First-principles data

Crystal; Space group; Theory; Result
monoclinic CoScF5; C2/c, No. 15; r²SCAN+U shifted to the HSE06 gap; "refractive index at long wavelengths 1.50; electronic permittivity 2.27; refractive index at 589 nm 1.52; birefringence at long wavelengths 0.052; birefringence at 589 nm 0.056; Abbe number 63"
Cd2(HF2)(PF6)F2; P-1; r²SCAN shifted to the HSE06 gap; "refractive index at long wavelengths 1.50; electronic permittivity 2.24; refractive index at 589 nm 1.50; birefringence at long wavelengths 0.036; birefringence at 589 nm 0.038; Abbe number 89"
monoclinic NpS2Cl2; C2/m, No. 12; r²SCAN+rVV10 shifted to the HSE06 gap; "refractive index at long wavelengths 2.24; electronic permittivity 5.02; refractive index at 589 nm 2.60; birefringence at long wavelengths 0.190; birefringence at 589 nm 0.568; onset of direct absorption at 1 per μm 1.97 eV"
triclinic Si2Te2I; P-1, No. 2; r²SCAN+rVV10 shifted to the HSE06 gap; "refractive index at long wavelengths 2.56; electronic permittivity 6.57; refractive index at 589 nm 2.86; birefringence at long wavelengths 0.261; birefringence at 589 nm 0.298; onset of direct absorption at 1 per μm 2.40 eV"
CsPa(PO4)2; P-3; r²SCAN shifted to the HSE06 gap; "refractive index at long wavelengths 1.64; electronic permittivity 2.67; refractive index at 589 nm 1.66; birefringence at long wavelengths 0.018; birefringence at 589 nm 0.018; Abbe number 38"
C7NBrF4; Pna21; r²SCAN+rVV10 shifted to the HSE06 gap; "refractive index at long wavelengths 1.80; electronic permittivity 3.24; refractive index at 589 nm 1.86; birefringence at long wavelengths 0.435; birefringence at 589 nm 0.500; Abbe number 16"
monoclinic C16H19FO; P21, No. 4; r²SCAN+rVV10 shifted to the HSE06 gap; "refractive index at long wavelengths 1.68; electronic permittivity 2.83; refractive index at 589 nm 1.71; birefringence at long wavelengths 0.121; birefringence at 589 nm 0.137; Abbe number 36"
tetragonal LaGdO2I2; P4mm, No. 99; r²SCAN+rVV10 shifted to the HSE06 gap; "refractive index at long wavelengths 2.11; electronic permittivity 4.47; refractive index at 589 nm 2.17; birefringence at long wavelengths 0.091; birefringence at 589 nm 0.101; Abbe number 27"
trigonal PbNiCr2O8; P-3m1, No. 164; r²SCAN+U shifted to the HSE06 gap; "refractive index at long wavelengths 2.21; electronic permittivity 4.90; refractive index at 589 nm 2.33; birefringence at long wavelengths 0.070; birefringence at 589 nm 0.113; Abbe number 13"
monoclinic YCuTe2; P2/m, No. 10; r²SCAN+rVV10 shifted to the HSE06 gap; "refractive index at long wavelengths 3.26; electronic permittivity 10.6; refractive index at 589 nm 4.41; birefringence at long wavelengths 0.074; birefringence at 589 nm 0.397; onset of direct absorption at 1 per μm 1.32 eV"
monoclinic RbUSe2F; P21/m, No. 11; r²SCAN+rVV10 shifted to the HSE06 gap; "refractive index at long wavelengths 2.10; electronic permittivity 4.42; refractive index at 589 nm 2.23; birefringence at long wavelengths 0.396; birefringence at 589 nm 0.559; onset of direct absorption at 1 per μm 2.56 eV"
KNa2NpI6; R3; r²SCAN+rVV10 shifted to the HSE06 gap; "refractive index at long wavelengths 1.81; electronic permittivity 3.28; refractive index at 589 nm 1.85; birefringence at long wavelengths 0.019; birefringence at 589 nm 0.024; Abbe number 28"